Y2Si2O7 (Fd-3m), uniaxial ε_[110] = +1%, ε_⊥ = 0 by PET-MAD-S 1.6 (machine-learned potential) → energy relative to the unstrained cell 1.355 meV/atom, uniaxial stress, positive in tension 4.164 GPa
CrCo2Ge Heusler alloy, -4.5% (110) biaxial strain by PBEsol (remark: doubtful) → energy relative to the unstrained cell 73.17 meV/atom
Pb2CdSnSe2S2 (Pm), -1.6% (100) biaxial strain by MACE-MPA-0 (machine-learned potential) → energy relative to the unstrained cell 2.820 meV/atom, mean in-plane stress, positive in tension -1.092 GPa
MgY2Ni9 (R3m), -0.75% (10-10) biaxial strain by SevenNet-0 (machine-learned potential) → energy relative to the unstrained cell 1.041 meV/atom, mean in-plane stress, positive in tension -1.615 GPa
Pb2STe (R3m), +1% biaxial strain in the (0001) plane by r2SCAN → energy relative to the unstrained cell 1.314 meV/atom, mean in-plane stress, positive in tension 0.707 GPa
HfNbTaTiC4 (P-1), -1.6% (100) biaxial strain by PET-MAD-S 1.6 (machine-learned potential) → energy relative to the unstrained cell 8.772 meV/atom, mean in-plane stress, positive in tension -8.010 GPa
ReB3 (R-3m), under biaxial strain of +3% in the (0001) plane, other dimensions fixed by PET-MAD-S 1.6 (machine-learned potential) → energy relative to the unstrained cell 32.80 meV/atom, mean in-plane stress, positive in tension 18.49 GPa
Chevrel-phase Mo3S4, uniaxial strain ε = -1.5% along [1-100] by PBEsol → energy relative to the unstrained cell 1.093 meV/atom, uniaxial stress, positive in tension -1.157 GPa
SrRu2O6 (P-31m), +1.5% (11-20) biaxial strain by PBEsol → energy relative to the unstrained cell 2.052 meV/atom, mean in-plane stress, positive in tension 1.801 GPa
Na6CrFeSi2C2O14 (Pm), strained +1.5% in shear between [010] and [100] by MACE-MPA-0 (machine-learned potential) (remark: not the ground state) → energy relative to the unstrained cell 0.261 meV/atom, shear stress 0.462 GPa
gray As (R-3m), -2.4% (0001) biaxial strain by PBEsol+D3(BJ) (remark: doubtful: it relaxed to a cell whose proportions differ from the given one's by over 8%) → energy relative to the unstrained cell 12.04 meV/atom, mean in-plane stress, positive in tension -3.215 GPa
Mg5NiIn (P4/mmm), -1.5% (001) biaxial strain by PBEsol (remark: doubtful) → energy relative to the unstrained cell 1.057 meV/atom
In5Sn2 (C2/m), uniaxial strain ε = +0.5% along [100] by MACE-MPA-0 (machine-learned potential) (remark: doubtful: it relaxed to a cell whose proportions differ from the given one's by over 8%) → energy relative to the unstrained cell 0.021 meV/atom, uniaxial stress, positive in tension 0.045 GPa
RbUO3Cl (P2_1/m), uniaxial strain ε = +3% along [100] by r2SCAN → energy relative to the unstrained cell 2.362 meV/atom, uniaxial stress, positive in tension 1.171 GPa
ErTi2Ga4 (I4/mmm), under biaxial strain of +1.5% in the (001) plane, other dimensions fixed by SevenNet-0 (machine-learned potential) → energy relative to the unstrained cell 5.290 meV/atom, mean in-plane stress, positive in tension 3.076 GPa
Mo2Al3 (I4/mmm), -2.4% biaxial strain in the (001) plane by r2SCAN (remark: doubtful) → energy relative to the unstrained cell 13.04 meV/atom